Computed values

Task: estimate the PBEsol result for Sr2MnSnO6 [I4/m] (+2.4% biaxial strain in the (001) plane, other dimensions held).
Answer: magnetization M 0.3 μB per atom

Task: estimate the HSE06 result for BeMn₃Te₄ (beryllium manganese telluride) [P3m1] (remark: not the ground state).
Answer: magnetization M 1.9 μB per atom